{"formula": "diamond cubic Si", "sg": "Fd-3m", "case": "Ga on Si's site next to interstitial Co, charge 0, spin 1, about C3v symmetry, nucleus: Si with 4 Si at 2.34 to 2.39 Å and 1 Co at 2.45 Å, 2.45 Å from the atom with the most spin, mean of 3 alike", "xc": "r2SCAN on HSE06 geometries", "remark": "the isotropic part lacks core polarization", "²⁹Si a_iso [MHz]": -9.93, "anisotropic ²⁹Si hyperfine constant b (A∥ = a + 2b) [MHz]": 1.23}
{"formula": "3C-SiC", "sg": "F-43m", "case": "Au on Si's site, 3C polytype, charge 0, spin 3/2, about Td symmetry, nucleus: Si with 4 C at 1.88 to 1.89 Å, 6.18 Å from the atom with the most spin, mean of 12 alike", "xc": "r2SCAN on HSE06 geometries", "remark": "the isotropic part lacks core polarization", "²⁹Si a_iso [MHz]": -0.75, "anisotropic ²⁹Si hyperfine constant b (A∥ = a + 2b) [MHz]": -0.34}
{"formula": "sinoite (disilicon dinitride oxide)", "case": "Al_Si-Al_Si, charge -1, spin 1/2, about C1 symmetry, nucleus: Si with 1 O at 1.63 Å and 3 N at 1.71 to 1.73 Å, 4.33 Å from the atom with the most spin", "xc": "PBEsol on HSE06 geometries", "remark": "the isotropic part lacks core polarization", "²⁹Si a_iso [MHz]": -4.65, "anisotropic ²⁹Si hyperfine constant b (A∥ = a + 2b) [MHz]": -0.62}
{"formula": "beta-trisilicon tetranitride", "case": "P_Si-Ti_Si, charge 0, spin 1/2, about C1 symmetry, nucleus: Si with 4 N at 1.67 to 1.74 Å, 2.98 Å from the atom with the most spin", "xc": "PBEsol on HSE06 geometries", "remark": "the isotropic part lacks core polarization", "²⁹Si a_iso [MHz]": -33.5, "anisotropic ²⁹Si hyperfine constant b (A∥ = a + 2b) [MHz]": -1.81}
{"formula": "α-quartz SiO2", "sg": "P3221", "case": "S on O's site next to interstitial Cu, charge 0, spin 1/2, about C1 symmetry, nucleus: Si with 3 O at 1.63 to 1.66 Å, 1 Cu at 2.26 Å and 1 S at 2.42 Å, 2.26 Å from the atom with the most spin", "xc": "r2SCAN on HSE06 geometries", "remark": "this charge is never the stable one; the isotropic part lacks core polarization", "²⁹Si a_iso [MHz]": -347, "anisotropic ²⁹Si hyperfine constant b (A∥ = a + 2b) [MHz]": -19.7}
{"formula": "tetragonal zirconium(IV) silicate (ZrSiO4)", "sg": "I4_1/amd, #141", "case": "P_Si-V_O, charge 0, spin 1/2, about Cs symmetry, nucleus: Si with 4 O at 1.63 Å, 3.62 Å from the atom with the most spin", "xc": "DFT-HSE06", "remark": "the isotropic part lacks core polarization", "²⁹Si a_iso [MHz]": -28.9, "anisotropic ²⁹Si hyperfine constant b (A∥ = a + 2b) [MHz]": -0.86}
{"formula": "tetragonal hafnium(IV) silicate (HfSiO4)", "sg": "I4_1/amd, #141", "case": "B_Si-Si_Hf, charge 0, spin 1/2, about C1 symmetry, nucleus: Si with 5 O at 1.68 to 1.86 Å, part of the defect, 1.68 Å from the atom with the most spin", "xc": "DFT-HSE06", "remark": "a lower, rearranged state exists; the isotropic part lacks core polarization", "²⁹Si a_iso [MHz]": 39.8, "anisotropic ²⁹Si hyperfine constant b (A∥ = a + 2b) [MHz]": 0.98}